{"formula": "AsSe₂", "sg": "C2/m", "xc": "r²SCAN+rVV10", "shear modulus [GPa]": 13, "Young's modulus [GPa]": 35}
{"formula": "PrMgPt", "sg": "P-62m", "xc": "r2SCAN", "shear modulus [GPa]": 24, "Young's modulus [GPa]": 67}
{"formula": "ErCuZn₂O₄", "sg": "P-3m1", "xc": "r2SCAN", "shear modulus [GPa]": 41, "Young's modulus [GPa]": 112}
{"formula": "Nb2BC", "sg": "Cmcm", "xc": "r²SCAN+rVV10", "shear modulus [GPa]": 173, "Young's modulus [GPa]": 429}
{"formula": "Ca₄Ga₇AlO₁₆", "sg": "Pm", "xc": "r2SCAN", "shear modulus [GPa]": 77, "Young's modulus [GPa]": 197}
{"formula": "MgZnSi2N4", "sg": "Pc", "xc": "r2SCAN", "shear modulus [GPa]": 120, "Young's modulus [GPa]": 300}
{"formula": "layered perovskite LiLaTiO₄", "xc": "r2SCAN", "shear modulus [GPa]": 60, "Young's modulus [GPa]": 155}
{"formula": "MnSnTe₂", "sg": "R-3m", "xc": "r²SCAN+rVV10", "shear modulus [GPa]": 27, "Young's modulus [GPa]": 68}